Calculations on Nb on Hf's site in Mg2HfO4 in C2/m (in the growth that favours it most) with r2SCAN with HSE06 band edges yield an energy of formation for net charge +1 with the electron chemical potential at the VBM of -3.29 eV, an energy of formation for net charge 0 with the electron chemical potential at the VBM of 0.45 eV and an energy of formation for net charge -1 with the electron chemical potential at the VBM of 5.50 eV.